Computed values

## SiH2Cl2* → SiHCl2* + H* on Br-precovered, Si-terminated NbSi2(10-12) (6.5 Br/nm²), slab cell with a surface area of 1.53 nm²
optB88-vdW//rev-vdW-DF2 results
remark: the same calculation in rev-vdW-DF2 missed its lab check on clean surfaces' barriers; the surface itself rearranges; an adsorbed state may be short-lived; the layer rearranges into a higher form than its reference, and a lower one may exist
activation energy from the adsorbed reactant: 1.34 eV

## the reaction Pt(CH3)2(CO)2* → Pt(CH3)2(CO)* + CO* on Si-terminated PtSi(011) (axes b < a < c) precovered with 3.8 CH3 per nm², 1.58 nm² cell
RPBE//rev-vdW-DF2 results
remark: the reactant is unbound in this method, so this means little
activation energy from the adsorbed reactant: 0.11 eV

## the reaction HCl* → Cl* + H* on Al-terminated Al3Ta(110) precovered with 9.3 C per nm², 1.4 nm² cell
optB88-vdW//rev-vdW-DF2 results
remark: the same calculation in rev-vdW-DF2 missed its lab check on clean surfaces' barriers; the surface itself rearranges; an adsorbed state may be short-lived; the layer has a lower arrangement that the search missed; the barrier may be far too high, as the path may not begin at the reactant's lowest pose; the layer rearranges into a higher form than its reference, and a lower one may exist; the search may have missed a lower arrangement of the layer; may include a further rebuilding of the surface
activation energy from the adsorbed reactant: 0.50 eV

## the reaction cyclo[CH2CH2CH2CH2CH]* → cyclo[CH2CH2CH2CHCH]* + H* on Si-terminated Mo5Si3(110)
rev-vdW-DF2 results
remark: this method missed its lab check
activation energy from the adsorbed reactant: 0.95 eV